aluminium nitride (AlN), Pt_{Al} center, net spin 2 μB at charge -1 and 1 μB at charge -2 / DD-r²SCAN / (−/2−) charge transition level above the VBM: 4.15 eV / (−/2−) charge transition level below the CBM: 2.50 eV
amorphous HfO2 on amorphous InGaZn4O7, Ga atom (bonded to 4 O at 1.82 to 1.93 Å; 2.8 Å from the defect's centre; 0.8 Å into the amorphous InGaZn4O7 from the interface) at an O vacancy (charge +2; 0.6 Å into the amorphous InGaZn4O7 from the interface) in a stack / r²SCAN ΔSCF on HSE06 geometries (remark: atoms' shifts narrowly missed their lab check; one small model of the interface; includes a wider rearrangement of the stack) / ΔBE(Ga 2p) vs. the interior mean of defect-free amorphous InGaZn₄O₇: -0.05 eV